Within optB88-vdW//r2SCAN+rVV10, bis(cyclopentadienyl)dihydridomolybdenum adsorbed on a full inhibitor layer of (dimethylamino)trimethylsilane (bound by SiMe3(NMe2) + H* → SiC3H9* + C2H7N; 2.8 per nm²) on amorphous SiO$_{2}$ film surface with an areal OH density of 4.1/nm² (1.45 nm² cell) (remark: not checked against measurements; one patch of a glass that a learned potential made; the slab has a lower form) is found to have an adsorption energy of the intact molecule, negative when bound of -0.79 eV. Methoxytrimethylsilane adsorbed on bare (0001) face of ruthenium (1.01 nm² cell) was studied in r2SCAN+rVV10, where its adsorption energy of the intact molecule, negative when bound equals -1.04 eV.